[evGW0@r2SCAN] TiAs2O6Br2 [P-3, No. 147] (remark: doubtful: the cells may differ in a second way, such as a distortion that only some of them made, so their differences needn't come from the stated change): calculated VBM–CBM gap = 4.35 eV
[r2SCAN+D3(BJ)-ATM] rhombohedral BiAlO3 [R3c], +2.4% biaxial strain in the (11-20) plane: strain energy = 10.69 meV/atom, average of the two in-plane principal stresses (tension taken as positive) = 6.151 GPa
[DFT (PBEsol)] Fr2AgCl5 [P4/mmm]: D_calc = 4.525 g cm⁻³, average nearest-neighbor distance ⟨dNN⟩ = 2.730 Å, lattice parameter along the a axis = 7.189 Å, unit-cell edge length c = 5.192 Å, Ag-site bond length averaged over the 6 nearest neighbours = 2.473 Å
[PET-OMAD-S (machine-learned potential)] TaAu5 intermetallic [C2/m, No. 12], at 3 GPa (remark: without LO-TO splitting): top zone-centre optical mode = 166 cm^-1